DFT results

Boltzmann equation in the hybrid HSE06 predicts that lanthanum molybdenum oxide (La<sub>3</sub>MoO<sub>6</sub>) in R-3, no. 148 has a mean width of the phonons, as a share of their frequency, in HSE06 at 300 K of 2.1 %.